Simulation summary

Sc4CoAl [F-43m, #216] / r2SCAN (remark: the magnetic order is undecided) / largest site-resolved magnetic moment 0.38 Bohr magnetons / saturation magnetization 0.03 T / absolute value of the spin polarization at EF 20 % / E(lowest non-FM order) − E(FM) -1 meV per magnetic atom
olivine MnFeSiO4 / r2SCAN+U / largest site-resolved magnetic moment 4.25 Bohr magnetons / saturation magnetization 0.00 T / E(lowest non-FM order) − E(FM) -22 meV per magnetic atom